rocksalt SiC in Fm3̄m, #225 by non-SCC DFTB (tight binding) → ΔE relative to R3m 894.8 meV/atom